Calculated properties

| Formula | Case | Theory | Remark | Result | experimental value |
|---|---|---|---|---|---|
| CrVO4-type PVO4 | - | LDA+U | not the ground state | magnetic moment 0.33 Bohr magnetons per atom | - |
| (1 1 0)-oriented B2 RuTi surface | 6.5 Å slab | r²SCAN | - | computed energy gap 0.00 eV | bulk RuTi (B2, Pm-3m): band gap = 0 eV (a metal, no gap) |